Simulation summary

| Formula | Space group | Case | Theory | Mean atomic volume [Å³ per atom] |
|---|---|---|---|---|
| HfMn4Al8 | I4/mmm | - | GGA-PBE | 14.1 |
| rhombohedral CsGeCl3 | R3m | +1.5% uniaxial strain along [1-100] | GGA-PBE | 33.8 |